compound & symmetry & functional & remark & ΔH$_{f}$ [eV atom⁻¹] \\
\hline
HfW2ZrSi4 & Pm & TM & doubtful: it includes the strain energy of another functional's geometry & -0.58 \\